Computed values

formula  symmetry  system  functional  remark  result
Fe2MnNi5Pd4  Pmm2, orthorhombic  -  PET-OMat-S (machine-learned potential)  without LO-TO splitting  top optical phonon 252 cm⁻¹
I6K3La  Fm-3m, cubic  keeping the K3LaBr6 lattice  r²SCAN  -  theoretical band gap 3.79 eV
AgAl3Cu2O6  C2/m, monoclinic  -0.5% (001) biaxial strain  PBEsol  -  mean electron mass 0.62 electron masses
AgBiCs2F6  Fm-3m, cubic  -  MACE-MPA-0 (machine-learned potential)  -  volume 22.1 Å³ per atom